r2SCAN+rVV10 predicts that AcLa4 (Cmcm) has an E_form of 0.00 eV/atom. DFT-r2SCAN gives LiCaVO4 (Imma) an E_form of -2.81 eV/atom. r2SCAN+rVV10 predicts that SrGe2S5 (Fd-3m) has an E_form of -0.94 eV/atom. DFT-r2SCAN gives SrUON2 (Imma) an E_form of -2.12 eV/atom.